DFT results

| Compound | Symmetry | System | Method | Remark | Formation enthalpy [eV] |
|---|---|---|---|---|---|
| Ga1 In3 Se2 Te2 | #156 | Te_Se⁰ defect (site 2 of 2), 32-atom cell, from the pure elements | SevenNet-l3i5+D3(BJ) (machine-learned potential) | - | 0.39 |
| Mn2 S1 Se1 | #166 | Se_Mn⁰ defect, 28-atom cell, from the pure elements | DFT (LDA) | doubtful: it includes the strain energy of another functional's geometry | 1.80 |
| Cr2 S1 Se1 Te4 V1 | - | neutral vanadium antisite on the Cr site (6-fold site) in a sheet, 27-atom cell, from the pure elements | DFT-r2SCAN | not the ground state; doubtful: it includes the strain energy of another functional's geometry | -0.65 |
| La1 O3 Y1 | #10 | Y_i⁰ defect, 30-atom cell, from the pure elements | DFT-PBE | doubtful: it includes the strain energy of another functional's geometry | 5.66 |
| half-Heusler ScPdSb | F-43m | neutral Sc vacancy, 24-atom cell, from the pure elements | DFT-r2SCAN | doubtful | 3.85 |
| Co1 Ni1 Si4 | #166 | V_Si⁰ defect (10-fold site), 24-atom cell, from the pure elements | SevenNet-0 (machine-learned potential) | - | 0.81 |
| W3MoS6Se2 | P3m1 | neutral Mo-on-W antisite (site 1 of 3), 36-atom cell, from the pure elements | PET-MAD-S 1.6 (machine-learned potential) | doubtful: it includes the strain energy of another functional's geometry | -0.20 |
| Cd1 Mg1 O3 Zn1 | #156 | Cd_Mg⁰ defect, 24-atom cell, from the pure elements | PET-OMAD-S (machine-learned potential) | - | 3.92 |
| As6 Ga5 In1 | #156 | In_Ga⁰ defect (site 3 of 5), 36-atom cell, from the pure elements | DFT-r2SCAN | doubtful | 0.23 |
| α-Ti | #194 | Ti_i⁰ defect, 36-atom cell, from the pure elements | MEAM (force field) | - | 4.95 |
| Al1 In1 N2 | #156 | V_In⁰ defect (site 1 of 3), 36-atom cell, from the pure elements | DFT (LDA) | doubtful: it includes the strain energy of another functional's geometry | 6.79 |
| Ge1 Sn1 | #164 | Ge_i⁰ defect, 36-atom cell, Ge-rich | PET-OMat-S (machine-learned potential) | - | 0.55 |